When SrPd4F12 (space group Im-3) is calculated with r2SCAN (remark: has imaginary modes; without LO-TO splitting), the highest zone-center phonon frequency is 524 cm-1.